First-principles data

Crystal; Space group; System; Method; Remark; Result
cubic diamond (C); -; Ce(C), neutral charge state; PBEsol (partly with r2SCAN force constants) + T-matrix and Boltzmann transport; "the same calculation in r2SCAN missed its lab check; from a small supercell, whose images affect the defect strongly"; "defect density required to reduce the lattice thermal conductivity by 10% at 300 K 1e+18 cm⁻³; defect density required to reduce the lattice thermal conductivity by 50% at 300 K 1.5e+19 cm⁻³"
GaP; -; Ge(Ga), charge state +1, free-carrier scattering neglected; HSE06 (partly with r2SCAN force constants) + T-matrix and Boltzmann transport; "the same calculation in r2SCAN missed its lab check on dopants that give free carriers; the defect's scattering is probably a little low"; defect density required to reduce the lattice thermal conductivity by 10% at 300 K 1.3e+20 cm⁻³
zinc-blende Ge0.5Si0.5; -; Ru(Si), modeled as ordered, uncharged defect; PBEsol (partly with r2SCAN force constants) + T-matrix and Boltzmann transport; "the same calculation in r2SCAN missed its lab check; from a small supercell, whose images affect the defect strongly; the real, disordered material conducts heat much less well"; "defect density required to reduce the lattice thermal conductivity by 10% at 300 K 3e+18 cm⁻³; defect density required to reduce the lattice thermal conductivity by 50% at 300 K 6.8e+19 cm⁻³"
ZnInGaO4; R3m; Mg on In's site, ordered model, charge -1, no free-carrier scattering, averaged over directions; HSE06 (partly with r2SCAN force constants) + T-matrix and Boltzmann transport; "the same calculation in r2SCAN missed its lab check on dopants that give free carriers; the defect's scattering is probably a little low; the real, disordered material conducts heat much less well"; defect density required to reduce the lattice thermal conductivity by 10% at 300 K 1.3e+20 cm⁻³
zinc-blende BP; -; H(i), charge state -1, free-carrier scattering neglected; PBEsol (partly with r2SCAN force constants) + T-matrix and Boltzmann transport; "the same calculation in r2SCAN missed its lab check on dopants that give free carriers; from a small supercell, whose images affect the defect strongly"; "defect density required to reduce the lattice thermal conductivity by 10% at 300 K 9.7e+18 cm⁻³; defect density required to reduce the lattice thermal conductivity by 50% at 300 K 2.9e+20 cm⁻³"
corundum (Al2O3); -; Co(Al), neutral charge state, isotropic average; PBEsol (partly with r2SCAN force constants) + T-matrix and Boltzmann transport; the same calculation in r2SCAN missed its lab check; defect density required to reduce the lattice thermal conductivity by 10% at 300 K 1.5e+20 cm⁻³
beta-Si3N4; -; Sn(Si), neutral charge state, isotropic average; HSE06 (partly with r2SCAN force constants) + T-matrix and Boltzmann transport; "the same calculation in r2SCAN missed its lab check; may not be converged in the phonon mesh; this method makes the pure crystal's conductivity far too high; a defect's relative effect may be much too large"; "defect density required to reduce the lattice thermal conductivity by 10% at 300 K 2.2e+18 cm⁻³; defect density required to reduce the lattice thermal conductivity by 50% at 300 K 3.8e+19 cm⁻³"
ZnO; -; Fe(Zn), q = +1, 5 unpaired e⁻, directional avg., excl. free-carrier scattering; HSE06 (partly with r2SCAN force constants) + T-matrix and Boltzmann transport; "the same calculation in r2SCAN missed its lab check on dopants that give free carriers; the defect's scattering is probably a little low; leaves out scattering by the defect's spin or reorientation"; defect density required to reduce the lattice thermal conductivity by 10% at 300 K 1.4e+20 cm⁻³
zinc-blende AlAs; F-43m; vacancy on Al's site, charge -3, no free-carrier scattering; r2SCAN + T-matrix and Boltzmann transport; "this method missed its lab check on dopants that give free carriers; the defect's scattering is probably a little low; the change in the bonds probably reaches beyond the atoms calculated; a lower structure may have been missed; this charge state may not be the stable one"; "defect density required to reduce the lattice thermal conductivity by 10% at 300 K 1.8e+18 cm⁻³; defect density required to reduce the lattice thermal conductivity by 50% at 300 K 2.8e+19 cm⁻³"
MgO; -; Cl(O), charge state +1, free-carrier scattering neglected; HSE06 (partly with r2SCAN force constants) + T-matrix and Boltzmann transport; "the same calculation in r2SCAN missed its lab check on dopants that give free carriers; the defect's scattering is probably a little low"; "defect density required to reduce the lattice thermal conductivity by 10% at 300 K 4e+19 cm⁻³; defect density required to reduce the lattice thermal conductivity by 50% at 300 K 8.6e+20 cm⁻³"
bixbyite In2O3; Ia-3; Zn(In), In site with C2 symmetry, charge state -1, free-carrier scattering neglected; PBEsol (partly with r2SCAN force constants) + T-matrix and Boltzmann transport; "the same calculation in r2SCAN missed its lab check on dopants that give free carriers; the defect's scattering is probably a little low"; defect density required to reduce the lattice thermal conductivity by 10% at 300 K 3e+20 cm⁻³
3C-SiC; F-43m; vanadium substituting for Si, charge state +1, free-carrier scattering neglected; PBEsol (partly with r2SCAN force constants) + T-matrix and Boltzmann transport; "the same calculation in r2SCAN missed its lab check on dopants that give free carriers; the defect's scattering is probably a little low; may not be converged in the phonon mesh; from a small supercell, whose images affect the defect strongly"; "defect density required to reduce the lattice thermal conductivity by 10% at 300 K 7.7e+18 cm⁻³; defect density required to reduce the lattice thermal conductivity by 50% at 300 K 1.3e+20 cm⁻³"
AlN; -; As(Al), off-site As, q = -2, direction-averaged, carrier scattering not included; HSE06 (partly with r2SCAN force constants) + T-matrix and Boltzmann transport; "the same calculation in r2SCAN missed its lab check on dopants that give free carriers; the defect's scattering is probably a little low; from a small supercell, whose images affect the defect strongly"; "defect density required to reduce the lattice thermal conductivity by 10% at 300 K 1.8e+18 cm⁻³; defect density required to reduce the lattice thermal conductivity by 50% at 300 K 2.5e+19 cm⁻³"
zinc-blende GaSb; F-43m; Zn on Ga's site, charge -1, no free-carrier scattering; r2SCAN + T-matrix and Boltzmann transport; "this method missed its lab check on dopants that give free carriers; the defect's scattering is probably a little low"; defect density required to reduce the lattice thermal conductivity by 10% at 300 K 1.2e+20 cm⁻³
monoclinic HfO2; P21/c; interstitial H, charge +1, no free-carrier scattering, averaged over directions; PBEsol (partly with r2SCAN force constants) + T-matrix and Boltzmann transport; "the same calculation in r2SCAN missed its lab check on dopants that give free carriers; the defect's scattering is probably a little low; the host's anharmonic force constants fit less well than usual"; defect density required to reduce the lattice thermal conductivity by 10% at 300 K 2.4e+20 cm⁻³
GaN; -; Ni(i), q = +2, 2 unpaired e⁻, directional avg., excl. free-carrier scattering; HSE06 (partly with r2SCAN force constants) + T-matrix and Boltzmann transport; "the same calculation in r2SCAN missed its lab check on dopants that give free carriers; the defect's scattering is probably a little low; leaves out scattering by the defect's spin or reorientation"; "defect density required to reduce the lattice thermal conductivity by 10% at 300 K 6.7e+18 cm⁻³; defect density required to reduce the lattice thermal conductivity by 50% at 300 K 1.1e+20 cm⁻³"